Crystal	System	Functional	Remark	aa component of the electronic dielectric tensor	Clamped-ion permittivity along the b axis	ε_∞ (E ∥ c)
TiO2 in the rutile structure with Ti partially replaced by La and W (2 and 1, respectively, in 8 formula units)	stress-free P1 cell, most stable atomic arrangement found, axes from the ideal rutile unit cell (a ≤ b)	PBEsol on r²SCAN+rVV10 geometries	this method missed its lab check; the rutile cell is partly reconstructed	5.04	4.96	5.30
RP-phase Sr3Ti2O7	(001) film at -3% biaxial strain, space group Ccce, the ideal Ruddlesden-Popper cell's axes a ≤ b	PBEsol	the same calculation in PBEsol on the r2SCAN+rVV10 structure missed its lab check	5.62	5.62	5.20
perovskite-type SrHfO3 co-doped on the Hf sublattice with 1 Ga and 1 Ta per 8 formula units	most stable configuration found, fully relaxed, P-1 symmetry, pseudocubic a ≤ b ≤ c	PBEsol	the same calculation in PBEsol on the r2SCAN+rVV10 structure missed its lab check	4.50	4.51	4.49
rutile TiO2 with 1 Sn for Ti in 8 formula units	(101) film clamped to the lattice of MoO2, space group P1, the ideal rutile cell's axes	PBEsol	the same calculation in PBEsol on the r2SCAN+rVV10 structure missed its lab check; for one orientation of the dopants	6.00	6.20	7.75